DFT results

a Si dangling bond bonded to two Si atoms and one O atom near the SiO2/strained Si0.75Ge0.25(001) interface, Si0.75Ge0.25 at the in-plane lattice constant of Si (0.7 Å into the Si0.75Ge0.25 from interface 2, total charge -1, reaction: Si-H + H in a bond of the channel → bare Si + H2) was studied in r²SCAN (remark: one path at one site in one model; the bonds that change differ from those named; the products have a lower arrangement; the same calculation in HSE06 missed its lab check), where its energy of the final state relative to the neutral dangling bond alone, H2 in the gas and an electron at the conduction edge of Si0.75Ge0.25 equals 0.83 eV.